DFT results

* trigonal LiAg2 (space group P-3m1): WC+SOC density of electronic states g(E) within roughly 0.2 eV on either side of the Fermi level 0.285 states/eV per atom, mean Fermi velocity ⟨v_F⟩ 10.87 10⁵ m/s
* PdPtAsI (space group R3m), sheet, 1 layer: optB88-vdW density of electronic states g(E) within roughly 0.2 eV on either side of the Fermi level 0.444 states/eV per atom
* FeCl2 (space group R-3m): DFT-LDA density of electronic states g(E) within roughly 0.2 eV on either side of the Fermi level 0.828 states/eV per atom, mean Fermi velocity ⟨v_F⟩ 1.390 10⁵ m/s, spin polarisation near the Fermi level -100 %, largest single-site spin moment (m_max) 3.387 μB [observed: ordered moment 4.2 μB (for Fe, 4.2 K)]
* Na3Sn, (100) film, ≈10 Å thick, Na → Cd substitution at the outermost Na sites: GGA-PBEsol (remark: doubtful) density of electronic states g(E) within roughly 0.2 eV on either side of the Fermi level 0.345 states/eV per atom